SnIn2Sb3 (#9) / r2SCAN+rVV10 / band centre from the Fermi level (filled shells, Sn 5p) -3.89 eV / electrons per atom (filled shells, Sb 5s) 1.5 / band centre from the Fermi level (filled shells, Sb 5s) -10.02 eV / electrons per atom (filled shells, Sb 5p) 3.4 / band centre from the Fermi level (filled shells, Sb 5p) -3.33 eV
AlGaAu2Sr (#129) / r2SCAN (remark: metallic, and in good metals electrons carry most of the heat) / bulk over shear modulus 2.69 / longitudinal sound speed 3.64 km/s / transverse sound speed 1.82 km/s / mean sound speed 2.04 km/s / Debye temperature 219 K / minimum lattice thermal conductivity 0.53 W/(m K)
NiRhAl2 (P4/mmm) / r2SCAN / mean Bader charge (Ni) -1.72 e / mean Bader charge (Rh) -2.21 e / mean Bader charge (Al) 1.97 e
Y3Te2S2 (#12) / r2SCAN+rVV10 / elastic constant (C11) 101 GPa / elastic constant (C12) 38.8 GPa / elastic constant (C13) 38.9 GPa / elastic constant (C22) 116 GPa / elastic constant (C23) 15.3 GPa / elastic constant (C33) 112 GPa